First-principles data

a single Ru adatom on two layers of pseudomorphic Pd on W(110); transition-state theory on PBEsol with r2SCAN+rVV10's prefactor (remark: not checked against measurements; the adatom is metastable, as it's lower once it enters or rearranges the surface; the added element's arrangement is assumed); rate per path of hopping in the easiest direction (25 °C): 0.022 s⁻¹; rate per path of hopping in the easiest direction (100 °C): 16 s⁻¹; rate per path of hopping in the easiest direction (250 °C): 28000 s⁻¹; rate per path of hopping in the easiest direction (400 °C): 1.8e+06 s⁻¹